Simulation summary

Compound, Case, Theory, Ionization potential [eV]
SnAsSe, isolated sheet, revPBE, 5.71